DFT (PBEsol) predicts that SrZn2Al2 (space group P4/mmm) (remark: without LO-TO splitting) has a maximum zone-center phonon frequency (no LO-TO splitting) of 285 1/cm.
hybrid DFT (HSE06) gives In3YSb2Se6 (space group Cm) (remark: without LO-TO splitting) a maximum zone-center phonon frequency (no LO-TO splitting) of 199 1/cm.
r²SCAN+rVV10 gives Mo2SSeTe2 (space group R3m, rhombohedral) (-2.4% biaxial strain in the (0001) plane) (remark: without LO-TO splitting) a maximum zone-center phonon frequency (no LO-TO splitting) of 423 1/cm.
hybrid DFT (HSE06) gives BNi (space group Cmcm, orthorhombic) (remark: without LO-TO splitting) a maximum zone-center phonon frequency (no LO-TO splitting) of 797 1/cm.
DFT (PBEsol) gives BaTe (space group P6_3/mmc, hexagonal) (remark: without LO-TO splitting) a maximum zone-center phonon frequency (no LO-TO splitting) of 117 1/cm.
DFT (r2SCAN) gives TiRuFeGe (space group F-43m) (+3% uniaxial strain along [001]) (remark: without LO-TO splitting) a maximum zone-center phonon frequency (no LO-TO splitting) of 275 1/cm.
DFT (PBEsol) predicts that AlN2RuTi4 (space group P-6m2, hexagonal) (remark: without LO-TO splitting) has a maximum zone-center phonon frequency (no LO-TO splitting) of 598 1/cm.
PET-OMat-S (machine-learned potential) gives YPt2B2C (space group I4/mmm) (remark: without LO-TO splitting) a maximum zone-center phonon frequency (no LO-TO splitting) of 1333 1/cm.